First-principles data

When the gas-phase dissociative ionization e⁻ + SnF4(NHMe2) → SnF3(NHMe2)⁺ + F + 2 e⁻ is calculated with ωB97M-V//ωB97X-D3(BJ) (remark: not checked against measurements), the Eth (thermochemical, 0 K) is 12.16 eV.
We ran RPBE on AlNi in Pm3̄m, cubic ([111] tensile test at a constant confining pressure of 4 GPa, other stresses relaxed, stress and strain measured from the hydrostatically compressed state) (remark: past the first instability in r2SCAN) and found that its σ_true at 30% tensile strain is 22.2 GPa.
When the reaction Al(C2H5)Cl* → AlCl* + C2H5* on Al/Rh-terminated RhAl(110) is calculated with optB88-vdW//rev-vdW-DF2 (remark: the same calculation in rev-vdW-DF2 missed its lab check), the forward barrier Ea,fwd, referenced to the adsorbed reactant is 0.57 eV.
When SiH3 adsorbed on Cu(111) is calculated with r2SCAN+rVV10//rev-vdW-DF2 (remark: the same calculation in rev-vdW-DF2 missed its lab check), the formation energy relative to SiH₄(g) and H₂(g) is -0.80 eV.
When a H interstitial in beta-Si₃N₄ (lowest-energy configuration for each charge state) is calculated with DFT-HSE06 (remark: not checked against measurements), the change in defect formation energy at -1.5% volumetric strain under hydrostatic deformation, charge state -1, Fermi level at the VBM is 102 meV, the change in defect formation energy at +1.5% volumetric strain under hydrostatic deformation, charge state -1, Fermi level at the VBM is -101 meV, the formation energy at -2% (001) biaxial strain relative to the unstrained crystal, charge state -1, Fermi level at the valence band maximum is 282 meV, the formation energy at +2% (001) biaxial strain relative to the unstrained crystal, charge state -1, Fermi level at the valence band maximum is -327 meV, the change in defect formation energy at -1% strain under uniaxial stress along [100] for charge state -1, most favorable orientation, Fermi level at the VBM is 13 meV and the change in defect formation energy at +1% strain under uniaxial stress along [100] for charge state -1, most favorable orientation, Fermi level at the VBM is -102 meV.
We ran DFT-r2SCAN on Mn substituting for Al at the Σ5 (210)[001] symmetric tilt grain boundary in L12 Al3Sc (2.68 solute atoms per nm²) and found that its nearest-neighbor Mn-Al distance (shortest) is 2.47 Å, its nearest-neighbor Mn-Sc distance (shortest) is 3.05 Å, its increase in normal expansion over the pure, solute-free grain boundary is -0.13 Å and its Mn dopant magnetic moment is 3.28 μB.
When the aqueous reaction of HCl with SiF₃–N(SiH₃)₂ (a molecular model of silicon nitride) to cleave the Si–N linkage (3 additional explicit water molecules, 1 M preassociated etchant, associative pathway) is calculated with ωB97M-V/C-PCM//B3LYP-D4 (remark: this method missed its lab check; ωB97M-V's Si-N barriers are far below those from measured etch rates), the maximum Gibbs energy rise from the reactants or any minimum to a later transition state at 25 °C is 65.4 kJ/mol and the per-bond log10 TST rate (rate in s⁻¹) for 1 M preassociated etchant at T = 25 °C is 1.3.
We ran ωB97M-V//ωB97X-D3(BJ) on the gas-phase dissociation AlH(NCO)⁺ → AlH⁺ + NCO (remark: not checked against measurements) and found that its E_diss at 0 K is 4.69 eV.
When the aqueous-phase reaction [Cu(H₂O)₆]²⁺ + C₃H₄N₂ → [Cu(C₃H₄N₂)(H₂O)₄]²⁺ + 2 H₂O (ligand, in any protonation state: imidazole) is calculated with r2SCAN-D4/SMD//B3LYP-D4 with 12 explicit outer waters (remark: the same calculation in ωB97M-V/SMD missed its lab check; the method's mean absolute error on like measurements is 1.9 log units), the log10 K_assoc at T = 25 °C is 6.2.
We ran transition-state theory on r2SCAN+rVV10 on the reaction Si-O + NH3 → Si-NH2 + H-O of one molecule with one Si-O bond in amorphous SiO₂ network averaging 1/6 OH group per Si atom (model stoichiometry Si₃₆O₇₅H₆) (single site chosen for a low-energy product: bond length 1.62 Å, Si under attack with 4 O neighbors, departing O with 2 Si neighbors and a bond angle of 152°) (remark: not checked against measurements; the glass is a bond-switching model; rough, as the saddle's unstable mode wasn't resolved; no tunnelling or back reaction) and found that its log10 of the attempt frequency in s⁻¹ at 900 °C, including the zero-point energy factor is 11.3.
When randomly placed Al vacancies in Al3Li in Pm-3m (5.8 per 100 lattice sites, or 8% of the Al sites) is calculated with DFT-PBEsol, the typical Li–Li NN distance is 3.88 Å, the typical distance d(Li–Al) to the closest Al atom is 2.78 Å and the typical Al–Al NN distance is 2.79 Å.
When the vapor-phase elimination of atomic Cl from AuCl(NH₃) to give Au(NH₃) is calculated with PBE0-D3(BJ)//ωB97X-D3(BJ) (remark: not checked against measurements), the 0 K bond dissociation energy is 4.36 eV.